When Sr2NiTeO6 (space group I4/m) is calculated with DFT-HSE06 (remark: not the ground state), the net magnetic moment is 0.20 μB/atom.
We ran DFT-PBEsol on tetragonal Cd2 Cu1 O6 Tl2 (space group I4/mmm) and found that its density of states within about 0.4 eV of the Fermi level is 0.127 states/eV per atom.